DFT results

When MgMn$_{2}$S$_{3}$ (space group P6$_{3}$/mcm) is calculated with r2SCAN meta-GGA, the net spin moment is 0.00 μ_B/atom.

We ran r2SCAN meta-GGA on Eu$_{3}$Au$_{2}$ (space group R$\bar{3}$) and found that its net spin moment is 4.45 μ_B/atom.

We ran DFT (PBE) on FeCoP (space group F$\bar{4}$3m) and found that its net spin moment is 1.27 μ_B/atom.

We ran HSEsol on BaCuScSe3 (space group Cmcm) and found that its net spin moment is 0.00 μ_B/atom.

When Zr$_{3}$Cu$_{4}$Ge$_{2}$ (space group P$\bar{6}$2m) is calculated with DFT (PBE), the net spin moment is 0.00 μ_B/atom.

We ran DFT (PBE) on LiCr(CN$_{2}$)$_{2}$ (space group C2/c) and found that its net spin moment is 0.00 μ_B/atom.

We ran r2SCAN+U on cubic strontium titanate (space group Pm$\bar{3}$m) and found that its net spin moment is 0.00 μ_B/atom.

We ran r2SCAN meta-GGA on CaLu$_{2}$H$_{6}$ (space group I4/mmm) and found that its net spin moment is 0.00 μ_B/atom.

We ran DFT (PBE) on TiTaN$_{2}$ (space group P6$_{3}$/mmc) and found that its net spin moment is 0.00 μ_B/atom.

We ran r2SCAN+rVV10 on LaPdSb (space group P63mc) and found that its net spin moment is 0.00 μ_B/atom.

We ran r2SCAN meta-GGA on Be$_{3}$B$_{2}$O$_{6}$ (space group Cm) and found that its net spin moment is 0.00 μ_B/atom.

We ran DFT (PBE) on TlHgOF$_{3}$ (space group P4/nmm) and found that its net spin moment is 0.00 μ_B/atom.